Simulation summary

1. orthorhombic As1 In3 P2 (space group Pmn2$_1$): r2SCAN computed bandgap 0.61 eV
2. rhombohedral magnesium metasilicate (space group R32), -1.2% uniaxial strain along [1-100]: PBE computed bandgap 4.86 eV [observed: unstrained MgSiO3 (enstatite, Pbca): band gap = 8.8 eV (300 K, normal-incidence specular reflectance)]
3. rhombohedral C2 Hf1 Zr1 (space group R$\bar{3}$m), +2.4% biaxial strain in the (11-20) plane: r2SCAN computed bandgap 0.00 eV
4. zinc-blende SiGe, +1.5% biaxial strain in the (001) plane, other dimensions held: HSE06 computed bandgap 1.06 eV [observed: Si0.5Ge0.5 (alloy, amorphous): optical gap = 1.43 eV (film, hydrogenated a-Si,Ge:H, about 50 at.% Ge, magnetron sputtered, Tauc plot)]